DFT results

Formula	Case	Method	Remark	Result
a-InGaZnO4	O atom (bonded to 1 In, 1 Ga and 1 Zn; 2.78 Å from the defect) at interstitial H (charge -1; as a hydroxyl; nearest metals Ga at 2.2 Å, Ga at 2.5 Å, Ga at 2.7 Å, Zn at 2.8 Å and In at 3.0 Å)	LAK on r2SCAN geometries	such values missed their lab check; a learned potential made the glass; metals trap two of the electrons, and in HSE06 such forms are almost never as stable as charge +1; includes a lasting rearrangement of the glass; the sign means little, as η is near 1	nuclear quadrupole coupling constant C_Q of ¹⁷O -3.69 MHz
amorphous mixed oxide of indium, gallium and zinc in the atomic proportions 2:1:1	O atom (bonded to 2 Ga and 2 Zn; 2.38 Å from the defect) at an O vacancy (charge 0; the missing O was bonded to 2 In, 1 Ga and 1 Zn; nearest metals Ga at 1.7 Å, In at 2.0 Å, In at 2.2 Å, Zn at 2.2 Å and Zn at 3.1 Å)	HSE06 on r2SCAN geometries	such values missed their lab check; a learned potential made the glass; it may ionize in a larger cell	nuclear quadrupole coupling constant C_Q of ¹⁷O 2.39 MHz
amorphous mixed oxide of indium, gallium and zinc in the atomic proportions 2:2:1	O atom (bonded to 2 In, 1 Ga and 1 Zn; 3.86 Å from the defect) at interstitial H (charge -1; as a hydroxyl; nearest metals Ga at 2.4 Å, In at 2.6 Å, In at 2.6 Å, In at 2.6 Å and In at 2.9 Å)	HSE06 on r2SCAN geometries	such values missed their lab check; a learned potential made the glass; it may ionize in a larger cell; metals trap two of the electrons, and in HSE06 such forms are almost never as stable as charge +1	nuclear quadrupole coupling constant C_Q of ¹⁷O 2.14 MHz
amorphous mixed oxide of indium, gallium and zinc in the atomic proportions 1:1:2	O atom (bonded to 2 In and 1 Ga; 3.36 Å from the defect) at interstitial H (charge -1; as H on metal; nearest metals Zn at 1.5 Å, In at 2.0 Å, In at 3.3 Å, Zn at 3.6 Å and In at 3.7 Å)	DFT-r2SCAN	such values missed their lab check; a learned potential made the glass; usually not the lowest form at this charge; includes a lasting rearrangement of the glass	nuclear quadrupole coupling constant C_Q of ¹⁷O 4.59 MHz; quadrupole asymmetry parameter η 0.39
amorphous mixed oxide of indium, gallium and zinc in the atomic proportions 2:1:2	O atom (bonded to 2 In, 1 Ga and 1 Zn; to 2 In and 1 Zn without the defect; 2.94 Å from the defect) at an O vacancy holding one H (charge -1; as H on metal; the missing O was bonded to 3 In; nearest metals In at 2.1 Å, In at 2.1 Å, In at 2.2 Å, Ga at 3.3 Å and In at 3.3 Å)	HSE06 on r2SCAN geometries	such values missed their lab check; a learned potential made the glass; metals trap two of the electrons, and in HSE06 such forms are almost never as stable as charge +1	nuclear quadrupole coupling constant C_Q of ¹⁷O -3.43 MHz
amorphous mixed oxide of indium, gallium and zinc in the atomic proportions 1:3:2	O atom (bonded to 2 Ga and 1 Zn; 3.97 Å from the defect) at interstitial H (charge -1; as H on metal; nearest metals Zn at 1.7 Å, Zn at 1.7 Å, Ga at 2.8 Å, Ga at 3.0 Å and Ga at 3.4 Å)	HSE06 on r2SCAN geometries	such values missed their lab check; a learned potential made the glass; usually not the lowest form at this charge	nuclear quadrupole coupling constant C_Q of ¹⁷O 5.35 MHz